First-principles data

Formula  Case  Theory  Remark  Result
OH-terminated amorphous Ta2O5 (4.7 OH nm⁻²)  C atom (bonded to 3 H and C) of intact adsorbed EtSH, θ = 0.79 nm⁻²  r2SCAN+rVV10  one small patch, and a learned potential made the glass; the surface is metastable, as it has a lower form  C–H bond length 1.09 Å; d(C–C) 1.52 Å; height above the topmost non-hydrogen atom of the adsorbate-free surface -1.3 Å
(10-10) face of beta-Si3N4 bearing 4.5 NH2 and 4.5 NH species per square nanometre  C atom (bonded to 3 H and Al; C-Al 1.98 Å) of intact adsorbed AlMe3, θ = 0.76 nm⁻²  r2SCAN+rVV10  -  C–H bond length 1.10 Å; height above the topmost non-hydrogen atom of the adsorbate-free surface 3.0 Å
α-cristobalite SiO2(101) with 4.9 single silanols per nm²  C atom (in a molecule with no bond to the surface; bonded to 2 H and 2 C; one of 5 alike) of intact adsorbed (1,5-cyclooctadiene)(ethylcyclopentadienyl)iridium, coverage 0.61 per nm²  r2SCAN+rVV10  -  C–H bond length 1.09 Å; smallest bond length d(C–C) 1.52 Å; d_max(C–C) 1.53 Å; height above the topmost non-hydrogen atom of the adsorbate-free surface 4.2 Å
clean (001)-oriented monoclinic HfO2 surface  C atom (in C4H10AlO; bonded to H, O and 2 C) of reacted AlMe2(OiPr) (split into C4H10AlO (on Hf and O) and CH3 (on Hf)), θ = 0.95 nm⁻²  r2SCAN+rVV10  the surface is metastable, as it has a lower form; other products may be lower  C–H bond length 1.09 Å; C–O bond length 1.49 Å; smallest bond length d(C–C) 1.51 Å; d_max(C–C) 1.52 Å; height above the topmost non-hydrogen atom of the adsorbate-free surface 2.0 Å
pristine molybdenum (110) substrate  C atom (bonded to 3 H and N; one of 3 alike) of intact adsorbed AlH3(NMe3), θ = 0.89 nm⁻²  r2SCAN+rVV10  at best metastable, as a reacted form is lower  C–H bond length 1.09 Å; C–N bond length 1.48 Å; height above the topmost non-hydrogen atom of the adsorbate-free surface 4.5 Å
Si0.5Ge0.5(100)-(2×1) slab whose dimer atoms each carry one Cl  C atom (in C5H5Mg; bonded to H, 2 C and Mg; one of 5 alike) of reacted MgCp2 (turned into C10H10ClMg (with Cl from the slab, on Cl and Si)), θ = 0.82 nm⁻²  r2SCAN+rVV10  one random arrangement of the alloy; other products may be lower  C–H bond length 1.08 Å; d(C–C) 1.42 Å; C–Mg bond length 2.34 Å; height above the topmost non-hydrogen atom of the adsorbate-free surface 4.1 Å
pristine copper (111) substrate  C atom (in CH3Cd; bonded to 3 H and Cd) of reacted CdMe2 (split into CH3Cd (on Cu) and CH3 (on Cu)), θ = 1.14 nm⁻²  r2SCAN+rVV10  other products may be lower  C–H bond length 1.09 Å; C–Cd bond length 2.14 Å; height above the topmost non-hydrogen atom of the adsorbate-free surface 4.3 Å
hydroxylated monoclinic ZrO2(-111), with 4.5 bridging OH per nm²  C atom (bonded to 3 H and In; 3.5 Å above the adsorbate-free surface's top heavy atom) of intact adsorbed InMe3, coverage 0.75 per nm²  r2SCAN+rVV10  a bond of the surface opens  C–H bond length 1.09 Å; C–In bond length 2.18 Å
ZnO(0001) (wurtzite, hydroxylated, 5.6 bridging OH/nm²)  C atom (in C4H10Al; bonded to 2 H, C and Al; C-C 1.54 Å, C-Al 1.97 Å) of reacted AlEt3 (split into C4H10Al (on O) and C2H5 (on Zn)), θ = 0.92 nm⁻²  r2SCAN+rVV10  the slab has an unscreened polarization field; other products may be lower  C–H bond length 1.10 Å; height above the topmost non-hydrogen atom of the adsorbate-free surface 3.3 Å
pristine aluminum (111) substrate  C atom (in C12H10Co2O6; bonded to 3 H and C; one of 3 alike) of reacted dicobalt hexacarbonyl tert-butylacetylene (rearranged), θ = 0.91 nm⁻²  r2SCAN+rVV10  other products may be lower  C–H bond length 1.09 Å; d(C–C) 1.54 Å; height above the topmost non-hydrogen atom of the adsorbate-free surface 6.1 Å
Y2O3(111) (bixbyite, clean surface)  C atom (in C2H5S; bonded to 3 H and C) of reacted EtSH (split into C2H5S (on Y) and H (on O)), θ = 0.52 nm⁻²  r2SCAN+rVV10  other products may be lower  C–H bond length 1.09 Å; d(C–C) 1.52 Å; height above the topmost non-hydrogen atom of the adsorbate-free surface 2.9 Å
Ge(100)-(2×1), with one SH and one H on each dimer, and every SH on the same side of the row  C atom (in C2H6In; bonded to 3 H and In; one of 2 alike) of the adsorbed product of the step S-H* + InMe3 → S-InMe2* + CH4, coverage 0.78 per nm²  r2SCAN+rVV10  the product may have lower forms  C–H bond length 1.09 Å; C–In bond length 2.16 Å; height above the topmost non-hydrogen atom of the adsorbate-free surface 2.9 Å
bare Pt(111)  C atom (in C11H10Co2O5; bonded to H, C and Co, and to Pt of the surface) of the adsorbed product of the step CCTBA → CO* + C11H10Co2O5* (CCTBA dissociates at its Co-C bond), coverage 0.94 per nm²  r2SCAN+rVV10  the program warned about the relaxation's electronic state; the product may have lower forms  C–H bond length 1.09 Å; d(C–C) 1.37 Å; C–Co bond length 1.96 Å; adsorbate–surface C–Pt bond length 2.07 Å; height above the topmost non-hydrogen atom of the adsorbate-free surface 2.2 Å
pristine tungsten (110) substrate  C atom (in C2H6Al; bonded to 3 H and Al) of the adsorbed product of the step AlHMe2 → AlMe2* + H*, θ = 0.88 nm⁻²  r2SCAN+rVV10  the product may have lower forms  C–H bond length 1.09 Å; C–Al bond length 1.95 Å; height above the topmost non-hydrogen atom of the adsorbate-free surface 3.9 Å
GaN(10-10), with one NH2 on each top Ga and one H on each top N  C atom (in C2H3O2, which has no bond to the surface; bonded to 3 H and C) of reacted acetic acid (split into C2H3O2 (with no bond to the surface) and H (on N)), coverage 1.01 per nm²  r2SCAN+rVV10  other products may be lower  C–H bond length 1.09 Å; d(C–C) 1.52 Å; height above the topmost non-hydrogen atom of the adsorbate-free surface 2.7 Å
anatase TiO2(001) hydroxylated to 4.7 terminal OH groups/nm²  C atom (bonded to 3 H and C) of intact adsorbed BuOH, θ = 0.78 nm⁻²  r2SCAN+rVV10  the real surface's full reconstruction is left out  C–H bond length 1.09 Å; d(C–C) 1.52 Å; height above the topmost non-hydrogen atom of the adsorbate-free surface 2.2 Å